Simulation summary

ThCrS3 (Pnma)
functional: PBEsol
remark: not the ground state
E<sub>f</sub>: -1.45 eV per atom

CuAgSn<sub>8</sub> (C222, orthorhombic)
functional: MACE-MPA-0 (machine-learned potential)
E<sub>f</sub>: 0.03 eV per atom

MnZn<sub>11</sub>Ga (Cm, monoclinic)
functional: MACE-MPA-0 (machine-learned potential)
E<sub>f</sub>: 0.02 eV per atom

MgAl2Se2Te2 (C2)
functional: PBEsol
E<sub>f</sub>: -0.72 eV per atom

Ga3AlBAs5 (Imm2)
functional: PBEsol+D3(BJ)
remark: doubtful: it includes the strain energy of another functional's geometry
E<sub>f</sub>: -0.15 eV per atom

TiV<sub>2</sub>Ru (F-43m, cubic)
functional: HSE06
remark: doubtful: it includes the strain energy of another functional's geometry
E<sub>f</sub>: -0.34 eV per atom

CaMg2Cu2 (I4/mmm)
functional: PET-MAD-S 1.6 (machine-learned potential)
E<sub>f</sub>: -0.07 eV per atom

Nb<sub>2</sub>V<sub>3</sub>Al (P6<sub>3</sub>/mmc, hexagonal)
functional: r2SCAN+rVV10
E<sub>f</sub>: -0.16 eV per atom

ZrPd<sub>2</sub>Al<sub>5</sub> (I4/mmm, tetragonal)
functional: OFR2
remark: doubtful: it includes the strain energy of another functional's geometry
E<sub>f</sub>: -0.71 eV per atom

Zr<sub>2</sub>V<sub>3</sub>Ir (P6<sub>3</sub>/mmc, hexagonal)
functional: MS-B86bl
remark: doubtful: it includes the strain energy of another functional's geometry
E<sub>f</sub>: -0.44 eV per atom

NiCu<sub>4</sub> (I4/mmm, tetragonal)
functional: PET-OMat-S (machine-learned potential)
E<sub>f</sub>: 0.01 eV per atom

thallous fluoride (Pmmn, orthorhombic)
functional: PBEsol
remark: doubtful: it relaxed to a cell whose proportions differ from the given one's by over 8%
E<sub>f</sub>: -1.68 eV per atom
experiment: TlF (Pbcm): formation enthalpy -1.683 eV/atom (298 K)

CaAlF<sub>6</sub> (Fm-3m, cubic)
functional: PBEsol
E<sub>f</sub>: -3.19 eV per atom

Sc<sub>5</sub>Co (C2/m, monoclinic)
functional: r2SCAN
E<sub>f</sub>: -0.07 eV per atom

Sr<sub>2</sub>Ga<sub>3</sub> (Cmcm, orthorhombic)
functional: SG4
E<sub>f</sub>: -0.45 eV per atom

Ba2VN3 (Cmce)
functional: MACE-MPA-0 (machine-learned potential)
E<sub>f</sub>: -1.06 eV per atom